Computed values

* La$_{3}$CuSn$_{3}$ (C2/m, no. 12): DFT-r2SCAN volume 28.8 Å^3/atom